First-principles data

compound	theory	r(As-C), leaving ligand, reactant geometry [Å]	total Wiberg-Mayer bond order to the dissociating ligand	relaxed force constant of the breaking bond [N/m]	total Bader charge of the departing ligand in the reactant complex [e]	D<sub>e</sub> (frozen fragment geometries) [kJ/mol]
gas-phase reaction As(tBu)Cl2 → AsCl2 + tBu	PBE0-D3(BJ)	1.994	0.89	196	-0.15	268
gas-phase reaction As(iPr)3 → As(iPr)2 + iPr	PBE0-D3(BJ)	2.002	0.93	209	-0.26	283
gas-phase reaction As(CF3)Cl2 → AsCl2 + CF3	PBE0-D3(BJ)	2.036	0.83	206	-0.34	237
the gas-phase reaction AsH2(iBu) → AsH2 + iBu	PBE0-D3(BJ)	1.980	0.98	229	-0.23	298